PBEsol on HSE06 geometries run on diamond cubic Si (Fd-3m), defect pair of an iron interstitial defect and a hydrogen interstitial defect, charge +1, spin 1, about Cs symmetry, nucleus: Si with 4 Si at 2.34 to 2.53 Å and 1 Fe at 2.35 Å, 2.35 Å from the atom with the most spin finished: Voronoi spin population of the atom = 0.047 electrons